We ran DFT (PBEsol) on NiCoFe2 (Pmmm) (-0.5% uniaxial strain along [010]) and found that its net magnetic moment μ is 1.79 Bohr magnetons per atom. When ReNiCa3Se7 (I4mm) (at 4.5 GPa) is calculated with r2SCAN meta-GGA, the calculated E_g is 0.00 eV. When Re4S3Se2Te3 (P3m1) is calculated with PBE+D3(BJ), the density of electronic states g(E) within roughly 0.4 eV on either side of the Fermi level is 0.753 states/eV per atom, the spin polarization P close to the Fermi level is 9.79 % and the largest single-site spin moment (m_max) is 0.410 Bohr magnetons. We ran PBE+D3(BJ) on Zn2SSe (R-3m) and found that its density of electronic states g(E) within roughly 0.2 eV on either side of the Fermi level is 0.190 states/eV per atom. We ran r2SCAN meta-GGA on Nb2TaN3 (P2_1/m) and found that its density of electronic states g(E) within roughly 0.4 eV on either side of the Fermi level is 0.391 states/eV per atom. When TiHfTe4 (P-3m1) (-0.5% uniaxial strain along [11-20]) is calculated with PBE+D3(BJ), the mean lateral strain ε_lat is 0.107 %. When Hf2CaBaO6 (Fm-3m) is calculated with PBEsol+U (remark: doubtful), the reciprocal of the direction-averaged inverse hole effective mass is 1.264 m_e. When Ag6AsPS6 (R3) is calculated with DFT (PBEsol), the m_e* is 0.45 m_e.